First-principles data

## cesium rubidium manganese oxide (Cs2RbMnO4) (Imm2), (100) surface plane, 9.4 Å thick film
r2SCAN+rVV10 results
calculated Eg: 1.42 eV

## Al5GaN5P (R3)
HSE06 results
mass density: 3.578 g/cc
mean NN distance: 1.938 angstrom
unit cell dimension a: 5.609 angstrom
c-axis lattice parameter: 15.62 angstrom
Al–neighbour distance averaged over the 3 closest atoms: 1.917 angstrom
Ga–neighbour distance averaged over the 3 closest atoms: 1.991 angstrom

## Ir-Ni-Cu compound IrNiCu2 (P4mm), (110) surface plane, 3.7 Å thick film
r2SCAN results
total magnetic moment per atom: 0.49 μ_B/atom

## In3S2Se2(110) surface (C2/m), 11.1 Å thick film
PBEsol results
E_vac − EF: 5.04 eV

## Ta-W-Mo compound TaW5Mo (Fmm2), substitutional vanadium impurity at the W site (site 1 of 5), with 20% vanadium
MN15-L results
DOS within ~0.4 eV of EF: 0.536 states/eV per atom

## Ta-V-Mo compound Ta5VMo4 (P4/mmm)
vdW-DF3-opt2 results
calculated Eg: 0.00 eV

## ordered LiMg0.5Cd0.5Bi (P-4m2), substitutional Ag impurity at the Mg site, 1 of 4 replaced
r2SCAN+D3(BJ) results
calculated HOMO-LUMO gap: 0.000 eV

## Ti-Rh compound Ti3Rh (Cmcm), (001) surface plane, 17.5 Å thick film
vdW-DF3-opt1 results
E_vac − EF: 4.36 eV

## C3NTi3Zr (R3m), neutral Zr-site vacancy, 32-atom simulation cell
r2SCAN results
average displacement of first-nearest-neighbor atoms away from the defect site: 0.080 angstrom
maximum host-atom displacement: 0.110 angstrom

## hexagonal GeSb4Te7, substitutional Sc impurity at the Sb site (site 1 of 2), 1 of 12 replaced
rVV10 results
remark: doubtful
energy of substitution: -2.41 eV

## palladium sulfide (Pd5S2) (P-1), substitutional Mn impurity at the Pd site (10-fold site), 1 of 20 replaced
r2SCAN results
energy of substitution: -0.95 eV

## Sr2SnS3Se (Ama2), neutral Sn-on-Sr antisite (7-fold site), 28-atom cell
HSE06 results
calculated maximum bandgap in the neighbourhood of the Fermi energy: 2.828 eV
calculated HOMO-LUMO gap: 2.828 eV

## Hf3Ti4TaN8 (R-3m), neutral Ti vacancy (site 2 of 2), 32-atom cell, from the pure elements
r2SCAN results
ΔEf: 2.55 eV

## Ti4AgIn3 (I4/mmm)
r2SCAN results
unit cell dimension a: 4.161 angstrom
c-axis lattice parameter: 17.00 angstrom

## W-Ir-Al compound WIr5Al4 (P4/mmm), (110) surface plane, 8.2 Å thick film
r2SCAN+D3(BJ)-ATM results
remark: doubtful
DOS within ~0.2 eV of EF: 0.530 states/eV per atom

## lanthanum bismuth indium oxide (La3BiIn4O12) (Pm)
r2SCAN results
La–neighbour distance averaged over the 8 closest atoms: 2.613 angstrom
Bi–neighbour distance averaged over the 8 closest atoms: 2.660 angstrom